Simulation summary

Compound & Symmetry & Case & Theory & Remark & Result \\
\hline
clean AlN(10-10) surface & - & neutral Be atom on Al's site, surface supercell of 1.23 nm² & RPBE//r²SCAN+rVV10 & r2SCAN+rVV10 missed its lab check; a carrier lies partly on the slab's underside; includes a rearrangement of the surface; may include the trapping of the dopant's carrier & segregation energy from the sixth atomic layer to the second atomic layer, negative if favourable -0.40 eV; fourth-layer segregation energy, referenced to the sixth layer, negative if favourable -0.15 eV \\
bare Cu(111) & - & reaction C5H7O2* + H2O → Hacac + OH* at a full inhibitor layer of acetylacetone (enol) (bound by Hacac → C5H7O2* + ½ H2; 2.7 per nm²), 1.48 nm² cell, gas at 10 Pa & transition-state theory on r²SCAN+rVV10 & this method missed its lab check on layers' densities and losses; an upper limit; from a constrained structure, not a true saddle; includes a rearrangement of the surface; with estimated vibrations & log10(r_net / s⁻¹) per site at 150 °C, competing reactions neglected -1.1; log10(r_net / s⁻¹) per site at 250 °C, competing reactions neglected 0.2; log10(r_net / s⁻¹) per site at 350 °C, competing reactions neglected 1.1; log10(r_net / s⁻¹) per site at 450 °C, competing reactions neglected 1.7 \\
gas-phase dissociative ionization e⁻ + MoCpCl(CO)2 → MoCpCl(CO) + CO⁺ + 2 e⁻ & - & - & ωB97M-V//ωB97X-D3(BJ) & not checked against measurements; a ground state's spin is unsure & thermodynamic energy threshold E_thr at 0 K 15.58 eV \\
monoclinic hafnium(IV) oxide & #14 & Er_Hf defect & r²SCAN with HSE06 band edges & this method missed its lab check & most positive thermodynamically stable charge state 1 e; minimum stable charge state -1 e \\
the reaction SiCl3CH3* → SiCl2CH3* + Cl* on Ni-terminated δ-Ni2Si(100) (axes b < a < c) & - & - & r²SCAN+rVV10//rev-vdW-DF2 & the same calculation in rev-vdW-DF2 missed its lab check & forward barrier Ea,fwd, referenced to the adsorbed reactant 0.59 eV; transition-state energy referenced to the vapor-phase reactant -0.67 eV \\
SiF₄ on an isolated h-BN monolayer (no support) & - & undissociated, 0.74 molecules/nm² & r²SCAN+rVV10 & - & net QTAIM charge of the adsorbate -0.02 e; ΔE_vac on adsorption 0.02 eV \\
wurtzite GaN co-doped with Ca (25% of cation sites) and Ti (25% of cation sites) & - & fully relaxed Ga₂₄Ca₁₂Ti₁₂N₄₈ supercell, one special quasi-random structure & LDA & not checked against measurements & static dielectric constant perpendicular to c at fixed strain 12.57; static dielectric tensor component ε33 at fixed strain 14.80 \\
Ru(cod)(CO) adsorbed on Ru(0001) & - & cod: 1,5-cyclooctadiene & rev-vdW-DF2 & this method missed its lab check & formation energy w.r.t. Ru(s) + CH₄(g) + H₂O(g) + H₂(g) 7.85 eV \\
methylated amorphous SiO2 (a model of SiOCH), with 2.8 Si-CH3 and 1.4 OH per nm², carrying the product of O-H* + Ru(PhEt)(Et-chd) → O-Ru(PhEt)(Et-chd·H)* & - & reaction Ru(PhEt)(Et-chd·H)* + H2 → Ru(Et-chd·H)(H2)* + PhEt (with further changes of bonds), lateral cell area 1.45 nm², under 10 Pa of gas & transition-state theory on r²SCAN+rVV10 & not checked against measurements; a lower path may exist; a structure isn't fully relaxed; an unconfirmed saddle; one patch of a glass that a learned potential made; other bonds change too; the saddle may be that of another motion; the slab may have a lower form; with estimated vibrations & log10(r_net / s⁻¹) per site at 150 °C, competing reactions neglected -10.3; log10(r_net / s⁻¹) per site at 250 °C, competing reactions neglected -7.8; log10(r_net / s⁻¹) per site at 350 °C, competing reactions neglected -6.0; log10(r_net / s⁻¹) per site at 450 °C, competing reactions neglected -4.8 \\
glassy HfAl₂O₅ & - & reaction Al-O + H2O → Al-OH + H-O of one molecule with one Al-O bond, min. found across such bonds & r²SCAN on r²SCAN+rVV10 geometries & the same calculation in r2SCAN+rVV10 missed its lab check on reaction energies; a learned potential made the glass; the search is unsure in glasses with a metal; the attacked bond doesn't fully break & ΔEr with respect to the isolated gas molecule and the empty glass host (exothermic if < 0) -0.65 eV \\
zinc-blende indium monoarsenide & - & C_In defect, q = +1 & r2SCAN & - & separation between the carbon atom and each of its 4 nearest arsenic atoms 2.12 angstrom \\
gaseous BO(OH) & - & name: hydroxooxoboron & ωB97X-D3(BJ) & - & shortest distance from the central boron atom to a ligand oxygen atom 1.213 angstrom; maximum centre-to-ligand B–O distance 1.328 angstrom; angle O-B-O 178 degrees \\
elementary step Al(C₂H₅)₃F* + * → Al(C₂H₅)₃* + F* on Al₃Ti(110) with Al termination & - & - & harmonic transition-state theory on optB88-vdW//rev-vdW-DF2 & the same calculation in rev-vdW-DF2 missed its lab check on barriers; only an estimate, as no saddle converged; a reactant or product has no intact minimum & log10 of the rate constant of the forward reaction in s⁻¹ at 200 °C 4.9; log10 of the rate constant of the forward reaction in s⁻¹ at 300 °C 6.5; log10 of the rate constant of the forward reaction in s⁻¹ at 400 °C 7.5 \\
amorphous indium gallium zinc oxide with an atomic ratio of In:Ga:Zn = 10:1:1 & - & In atom (neighbours O at 2.08, 2.13, 2.13 and 2.27 Å; H at 1.84 Å; nearest metal In at 3.31 Å; 1.84 Å from the defect) at an O vacancy holding one H (charge +1; as H on metal; the missing O was bonded to 4 In; nearest metals In at 2.1 Å, In at 2.2 Å, In at 2.3 Å, In at 2.6 Å and In at 3.5 Å) & LAK on r²SCAN geometries & such values missed their lab check, which had only other elements; a learned potential made the glass & quadrupole coupling constant C_Q of ¹¹⁵In 72 MHz; electric field gradient asymmetry parameter 0.45 \\
AlH2(N(CH3)2) adsorbed on Al-terminated γ-TiAl(110) & - & - & detailed balance with unit sticking on r²SCAN+rVV10//rev-vdW-DF2 & the same calculation in rev-vdW-DF2 missed its lab check on binding energies; the slab's lower magnetic state isn't used & log10 of the rate constant for desorption in s⁻¹ at 200 °C -8.3; log10 of the rate constant for desorption in s⁻¹ at 300 °C -3.7; log10 of the rate constant for desorption in s⁻¹ at 400 °C -0.6 \\
amorphous indium gallium zinc oxide with an atomic ratio of In:Ga:Zn = 5:1:6 & - & Zn atom (bonded to 5 O; to 4 O without the defect; 2.34 Å from the defect) at an O vacancy holding two H (charge +2; as one H on metal and a hydroxyl; the missing O was bonded to 1 In and 3 Zn; nearest metals Zn at 1.8 Å, In at 2.0 Å, Zn at 2.4 Å, Zn at 2.4 Å and In at 3.6 Å) & r2SCAN & such values missed their lab check; a learned potential made the glass; includes a lasting rearrangement of the glass & zinc-67 quadrupolar coupling C_Q 15.7 MHz; electric field gradient asymmetry parameter 0.02 \\